When Ta5Mn4Ru (space group P4/mmm, tetragonal) is calculated with r2SCAN, the interband ε2 (3 eV) is 28 and the interband ε2 (5 eV) is 16.
We ran r2SCAN on Cu2MnGe (space group P4/mmm, tetragonal) and found that its interband ε2 (3 eV) is 15 and its interband ε2 (5 eV) is 9.4.
We ran r2SCAN on MgNi4In (space group F-43m, cubic) and found that its interband ε2 (0.5 eV) is 91, its interband ε2 (0.75 eV) is 48, its interband ε2 (1 eV) is 44, its interband ε2 (1.25 eV) is 30, its interband ε2 (1.5 eV) is 25 and its interband ε2 (2 eV) is 15.
We ran r2SCAN on RhCu2Zn5 (space group I4/mmm, tetragonal) and found that its interband ε2 (3 eV) is 12 and its interband ε2 (5 eV) is 8.2.